Computed values

Compound & Symmetry & Functional & Remark & Result \\
\hline
FeNi2Te4 & C2/m & PBEsol+DMFT & - & largest persistent d-electron local moment in the paramagnet 0.548 μ_B; highest instantaneous on-site magnetic moment of the d electrons 1.749 μ_B; quasi-particle mass in units of the bare band mass 1.427 \\
MnFe2Sn & P4/mmm & SevenNet-0 (machine-learned potential) & doubtful: it relaxed to a cell whose proportions differ from the given one's by over 8% & Hill shear modulus 15.13 GPa; Young's modulus (Voigt–Reuss–Hill average) 43.57 GPa; frequency of the highest optical mode at Γ in the computed cell 234.7 1/cm; Hill-averaged Poisson ratio 0.440; speed of sound (longitudinal, polycrystalline) 4.043 km/s; transverse sound velocity vt of the polycrystalline aggregate 1.325 km/s \\
CaPt5 & P6/mmm & GGA-PBEsol & - & ΔHf -0.50 eV/atom \\
Pb4Te3Se & Pm-3m & rMS-RPBEl & - & ΔHf -0.38 eV/atom \\